DFT results

RPBE//r²SCAN+rVV10 run on otherwise unpassivated In₀.₅Ga₀.₅As(110) surface, reaction CH3* + H* → CH4(g) (recombinative desorption) at two bonded surface atoms (Ga-CH3 and As-H), 1.46 nm² supercell (remark: r2SCAN+rVV10 missed its lab check on barriers; a higher saddle may lie on the way; one random arrangement of the alloy) finished: activation energy Ea = 1.42 eV, reverse reaction barrier relative to the adsorbed product state = 2.04 eV
r²SCAN+rVV10 run on wurtzite AlN alloyed with Zn and Si at 16.7% and 16.7% of the cation sites, respectively, film orientation (0001), -2% biaxial strain, single quasi-random Al₃₂Zn₈Si₈N₄₈ supercell, mono-domain (remark: this method missed its lab check) finished: d33,f along the film normal = 2.01 pm/V
r²SCAN+rVV10//rev-vdW-DF2 run on reaction Ti(CH3)(Cp)* → Ti(CH3)* + (Cp)* on Al-terminated Al3Ti(110) (remark: the same calculation in rev-vdW-DF2 missed its lab check; the saddle has no imaginary mode on a rigid slab; a much lower path may exist; DFT didn't follow the whole path) finished: reaction barrier measured from the adsorbed reactant = 1.98 eV
PBEsol ΔSCF on r²SCAN geometries run on amorphous HfO2 between TiN(001) electrodes with 5.2 more O per nm², Ti atom (bonded to 5 N at 1.93 to 2.12 Å; 2.4 Å from the defect's centre; 0.3 Å into the electrode from the electrode's outer plane) at an O vacancy (2.1 Å into the amorphous HfO2 from the electrode's outer plane) in a stack (remark: atoms' shifts narrowly missed their lab check; one small model of the interface; the stack has a lower, rebuilt form) finished: BE(Ti 2p3/2) from the Fermi level after calibration against a single measured line = 455.72 eV, Ti 2p XPS chemical shift from the mean line of the electrode interior in the defect-free stack = 0.21 eV, initial-state Ti 2p CLS vs. the mean electrode-interior line without the defect = 0.18 eV, screening contribution to the Ti 2p binding-energy shift, referenced to the average inside the electrode of the defect-free stack = 0.03 eV